First-principles data

Crystal; Space group; Case; Functional; Remark; Result
Ru(0001) with a quarter monolayer of atomic oxygen adsorbed at hcp hollows in a (2×2) arrangement; -; "C atom (in C2H5Zn; bonded to 2 H, C and Zn) of reacted ZnEt2 (split into C2H5Zn (on Ru) and C2H5 (on Ru)), areal coverage of 0.57 per square nanometer"; r2SCAN ΔSCF on r2SCAN+rVV10 geometries; "not checked against measurements; other products may be lower"; "core-level C 1s binding-energy shift (relative to C bonded to 2 H, C and Zn in gaseous ZnEt2, after adding the adsorbate-free surface's work function) -1.17 eV; initial-state part of the C 1s shift (relative to C bonded to 2 H, C and Zn in gaseous ZnEt2, after adding the adsorbate-free surface's work function) 0.98 eV; final-state (screening) part of the C 1s shift (relative to C bonded to 2 H, C and Zn in gaseous ZnEt2, after adding the adsorbate-free surface's work function) -2.15 eV"
nitrided SiO2 on 4H-SiC(11-20); -; "C atom (bonded to 1 C at 1.65 Å and 3 Si at 1.92 to 1.94 Å; bonded to the added C; 7.0 Å into the 4H-SiC from the other interface) at C on Si's site (charge 0; 6.8 Å into the 4H-SiC from the interface) in a stack"; r2SCAN ΔSCF on HSE06 geometries; "atoms' shifts narrowly missed their lab check; one small model of the interface"; C 1s CLS vs. the same atom with the defect absent 0.66 eV
hydroxylated β-Ga2O3(010) (5.8 terminal OH/nm², 5.8 bridging OH/nm²); -; "C atom (in C2H6Al; bonded to 3 H and Al; C-Al 1.99 Å) of the adsorbed product of the step O-H* + AlMe3 → O-AlMe2* + CH4, areal coverage of 0.73 per square nanometer"; r2SCAN ΔSCF on r2SCAN+rVV10 geometries; "not checked against measurements; the product may have lower forms"; "ΔBE(C 1s) vs. C bonded to 3 H and Al in AlMe3(g) -1.54 eV; initial-state contribution to the C 1s core-level shift relative to C bonded to 3 H and Al in gas-phase AlMe3 -0.32 eV; ΔBE_final(C 1s) vs. gas-phase AlMe3, C with 3 H and Al neighbours -1.22 eV"
OH-terminated α-cristobalite SiO2(101) bearing 4.9 single Si–OH groups per square nanometer; -; "C atom (in C10H11HfO; bonded to H, 2 C and Hf; one of 10 alike) of the adsorbed product of the step O-Hf(C5H5)2Cl* + H2O → O-Hf(C5H5)2(OH)* + HCl (earlier: HfCp2Cl2 binds at O-H and loses Cl as HCl), areal coverage of 0.61 per square nanometer"; r2SCAN ΔSCF on r2SCAN+rVV10 geometries; "not checked against measurements; the product may have lower forms"; core-level C 1s binding-energy shift (relative to C bonded to H, 2 C and Hf in gaseous HfCp2Cl2) -0.19 eV
bare Ir(111) surface; -; "C atom (in C7H9Ru; bonded to 2 H and 2 C) of the adsorbed product of the step Ru(EtCp)2 → Ru(EtCp)* + EtCp*, areal coverage of 0.98 per square nanometer"; PBEsol ΔSCF on r2SCAN+rVV10 geometries; "not checked against measurements; the product may have lower forms"; core-level C 1s binding-energy shift (relative to C bonded to 2 H and 2 C in gaseous Ru(EtCp)2, after adding the adsorbate-free surface's work function) -0.04 eV
Si(100)-(2×1) with two F atoms per dimer, one at each end; -; "C atom (in C4F5; bonded to 2 C, and to Si of the surface) of reacted hexafluorobutadiene (split into C4F5 (on Si) and F (on Si)), areal coverage of 0.85 per square nanometer"; HSE06 ΔSCF on r2SCAN+rVV10 geometries; "not checked against measurements; other products may be lower"; carbon 1s core-level binding-energy shift relative to carbon bonded to 2 carbon and F in gaseous C4F6 -3.42 eV
bare Rh(111) surface; -; "C atom (in CH3N; bonded to 3 H and N) of the adsorbed product of the step NMe2* → NMe* + CH3* (earlier: NMe2 is adsorbed alone), areal coverage of 1.01 per square nanometer"; PBEsol ΔSCF on r2SCAN+rVV10 geometries; "not checked against measurements; the product may have lower forms"; core-level C 1s binding-energy shift (relative to C bonded to 3 H and N in gaseous HNMe2, after adding the adsorbate-free surface's work function) -0.95 eV
hydroxylated (-111) surface of monoclinic HfO2 with 2.3 terminal and 2.3 bridging OH groups per nm²; -; "C atom (in C8H10O2Ru; bonded to 2 H, C and Ru; one of 2 alike) of the adsorbed product of the step Ru(dmbd)(CO)3 → Ru(dmbd)(CO)2* + CO (dmbd = 2,3-dimethylbutadiene), areal coverage of 0.76 per square nanometer"; HSE06 ΔSCF on r2SCAN+rVV10 geometries; "not checked against measurements; the product may have lower forms"; core-level C 1s binding-energy shift (relative to C bonded to 2 H, C and Ru in gaseous Ru(dmbd)(CO)3) -1.19 eV
bare monoclinic ZrO2(-111); -; "C atom (in C3H7O; bonded to H, O and 2 C) of reacted Ti(OiPr)4 (split into C9H21O3Ti (on O and Zr) and C3H7O (on Zr)), coverage 0.56 per nm²"; PBEsol ΔSCF on r2SCAN+rVV10 geometries; "not checked against measurements; other products may be lower"; core-level C 1s binding-energy shift (relative to C bonded to H, O and 2 C in gaseous Ti(OiPr)4) -0.65 eV
bare Ge(100), with buckled dimers (p(2×2)); -; C atom (bonded to O and 2 C, and to Ge of the surface) of intact adsorbed hexafluoroacetylacetone (enol), coverage 0.78 per nm²; PBEsol ΔSCF on r2SCAN+rVV10 geometries; not checked against measurements; C 1s core-electron binding energy (CEBE) shift relative to C attached to O and 2 C in hexafluoroacetylacetone vapor, with heavy neighbors 1.31, 1.36 and 1.52 Å away -3.38 eV
Al2O3 (amorphous, 7.2 surface OH per nm²); -; "C atom (in a molecule with no bond to the surface; bonded to 2 H and 2 C) of intact adsorbed (2,4-dimethylpentadienyl)(ethylcyclopentadienyl)ruthenium, areal coverage of 0.90 per square nanometer"; HSE06 ΔSCF on r2SCAN+rVV10 geometries; "not checked against measurements; one small patch, and a learned potential made the glass; the surface is metastable, as it has a lower form"; core-level C 1s binding-energy shift (relative to C bonded to 2 H and 2 C in gaseous Ru(EtCp)(dmpd)) -0.53 eV
4H-SiC; P63mc; vacancy of Si next to interstitial F, 4H polytype, charge -3, on the Si site with 4 C at 1.88 to 1.89 Å, atom: C with 3 Si at 1.76 to 1.77 Å, 2.5 Å from the defect; PBEsol ΔSCF on r2SCAN geometries; such values missed their lab check; "C 1s core-level shift relative to the same site in the perfect crystal -2.98 eV; C 1s core-level binding energy shift relative to the average over C sites in the perfect crystal -3.01 eV"
bare a-InGaZnO4 surface; -; "C atom (in C5HF6O2; bonded to O and 2 C; one of 2 alike) of reacted hexafluoroacetylacetone (enol) (split into C5HF6O2 (on In and Zn) and H (on O)), areal coverage of 0.86 per square nanometer"; r2SCAN ΔSCF on r2SCAN+rVV10 geometries; "not checked against measurements; one small patch, and a learned potential made the glass; other products may be lower; less sure, as electrons probably drifted into a level that the hole pulls down"; "core-level C 1s binding-energy shift (relative to C bonded to O and 2 C in gaseous Hhfac, a mean over 2 such atoms) -1.00 eV; final-state (screening) part of the C 1s shift (relative to C bonded to O and 2 C in gaseous Hhfac, a mean over 2 such atoms) -1.75 eV"
bare W(110); -; "C atom (in C12H30MoN4; bonded to 3 H and C; one of 6 alike) of reacted Mo(NtBu)2(NMe2)2 (split into C10H24MoN3 (on W) and C2H6N (on W)), coverage 0.67 per nm²"; RPBE ΔSCF on r2SCAN+rVV10 geometries; "not checked against measurements; other products may be lower"; core-level C 1s binding-energy shift (relative to C bonded to 3 H and C in gaseous Mo(NtBu)2(NMe2)2, after adding the adsorbate-free surface's work function) -0.80 eV
clean (100) surface of TiN; -; "C atom (bonded to 2 H and 2 C; one of 2 alike) of intact adsorbed BuNH2, areal coverage of 0.86 per square nanometer"; PBEsol ΔSCF on r2SCAN+rVV10 geometries; "not checked against measurements; the hole is probably overscreened in this small cell"; core-level C 1s binding-energy shift (relative to C bonded to 2 H and 2 C in gaseous BuNH2, a mean over 2 such atoms, after adding the adsorbate-free surface's work function) -1.26 eV
bare Al(111); -; "C atom (bonded to 3 H and N; one of 6 alike) of intact adsorbed ZrCp(NMe2)3, coverage 0.91 per nm²"; PBEsol ΔSCF on r2SCAN+rVV10 geometries; "not checked against measurements; partly dissociated, with a bond stretched by over 18%; the hole is probably overscreened in this small cell"; C 1s BE shift (adsorbate-free surface WF added, ref. C bonded to 3 H and N in ZrCp(NMe2)3 gas) -0.98 eV
bare Pt(111) surface; -; "C atom (bonded to H and 2 C, and to Pt of the surface; one of 3 alike) of intact adsorbed pyridine, areal coverage of 0.94 per square nanometer"; r2SCAN ΔSCF on r2SCAN+rVV10 geometries; not checked against measurements; "core-level C 1s binding-energy shift (relative to C bonded to H and 2 C in gaseous pyridine, a mean over 3 such atoms, after adding the adsorbate-free surface's work function) -0.69 eV; initial-state part of the C 1s shift (relative to C bonded to H and 2 C in gaseous pyridine, a mean over 3 such atoms, after adding the adsorbate-free surface's work function) 2.31 eV; final-state (screening) part of the C 1s shift (relative to C bonded to H and 2 C in gaseous pyridine, a mean over 3 such atoms, after adding the adsorbate-free surface's work function) -3.00 eV"
clean (110) surface of GaAs; -; "C atom (bonded to 3 H and N; one of 6 alike) of intact adsorbed HfCp(NMe2)3, areal coverage of 0.74 per square nanometer"; PBEsol ΔSCF on r2SCAN+rVV10 geometries; not checked against measurements; C 1s core-level shift (CLS) from the C site with 3 H and one N as bonded neighbors in gas-phase Hf(C5H5)(NMe2)3 -0.53 eV
clean (10-10) surface of β-Si3N4; -; C atom (bonded to O, and to 2 N of the surface) of intact adsorbed CO, areal coverage of 0.76 per square nanometer; r2SCAN ΔSCF on r2SCAN+rVV10 geometries; "not checked against measurements; a bond of the surface opens; less sure, as electrons probably drifted into a level that the hole pulls down"; "C 1s XPS chemical shift referenced to the C atom bonded to O in the free CO molecule -2.61 eV; final-state component ΔE_final of the C 1s shift from C bonded to O in CO gas -4.55 eV"
clean, distorted cubic TaN(100) surface; -; "C atom (bonded to 2 H, C and Al, and to Ta of the surface; one of 2 alike) of intact adsorbed AlEt3, areal coverage of 0.65 per square nanometer"; PBEsol ΔSCF on r2SCAN+rVV10 geometries; "not checked against measurements; the thin slab distorts; the surface is metastable, as it has a lower form; the slab is probably too thin, so it may be 0.4 eV off"; core-level C 1s binding-energy shift (relative to C bonded to 2 H, C and Al in gaseous AlEt3, after adding the adsorbate-free surface's work function) -1.29 eV
bare Mo(110) surface; -; C atom (bonded to 3 C, and to Mo of the surface) of intact adsorbed (2,4-dimethylpentadienyl)(ethylcyclopentadienyl)ruthenium, areal coverage of 0.89 per square nanometer; RPBE ΔSCF on r2SCAN+rVV10 geometries; "not checked against measurements; partly dissociated, with a bond stretched by over 18%"; core-level C 1s binding-energy shift (relative to C bonded to 3 C and Ru in gaseous Ru(EtCp)(dmpd), 1.43, 1.43, 1.51 and 2.15 Å from its heavy neighbours, after adding the adsorbate-free surface's work function) -1.55 eV
bare CoSi2(111) slab whose topmost trilayer is Si–Co–Si; -; "C atom (bonded to 3 H and N; one of 8 alike) of intact adsorbed Hf(NMe2)4, areal coverage of 0.91 per square nanometer"; RPBE ΔSCF on r2SCAN+rVV10 geometries; not checked against measurements; core-level C 1s binding-energy shift (relative to C bonded to 3 H and N in gaseous Hf(NMe2)4, a mean over 8 such atoms, after adding the adsorbate-free surface's work function) -0.36 eV
fluorinated (111) surface of cubic bixbyite Y2O3 with 3.1 bridging F atoms per nm²; -; "C atom (in C5HF6O2; bonded to 3 F and C; C-F 1.33 to 1.35 Å, C-C 1.54 Å) of reacted hexafluoroacetylacetone (enol) (split into C5HF6O2 (on Y) and H (on O)), areal coverage of 0.52 per square nanometer"; r2SCAN ΔSCF on r2SCAN+rVV10 geometries; "not checked against measurements; other products may be lower; less sure, as electrons probably drifted into a level that the hole pulls down"; "ΔBE(C 1s) vs. Hhfac(g) (C bonded to 3 F and C, heavy neighbors at 1.34, 1.34, 1.34, 1.52 Å) -1.65 eV; final-state (screening) part of the C 1s shift (relative to C bonded to 3 F and C in gaseous Hhfac, 1.34, 1.34, 1.34 and 1.52 Å from its heavy neighbours) -1.04 eV"
bare Cu(110) surface; -; "C atom (in C2H6N; bonded to 3 H and N; one of 2 alike) of the adsorbed product of the step SiMe3(NMe2) → SiMe3* + NMe2*, areal coverage of 0.93 per square nanometer"; r2SCAN ΔSCF on r2SCAN+rVV10 geometries; "not checked against measurements; the product may have lower forms"; "core-level C 1s binding-energy shift (relative to C bonded to 3 H and N in gaseous SiMe3(NMe2), after adding the adsorbate-free surface's work function) -1.79 eV; C 1s BE shift (initial-state only, adsorbate-free surface WF added, vs. C bound to 3 H and N in TMSDMA gas) 0.54 eV; C 1s binding energy shift due to final-state screening (reference: carbon attached to 3 H and one N in an isolated SiMe3(NMe2) molecule, after addition of the work function of the surface without adsorbate) -2.33 eV"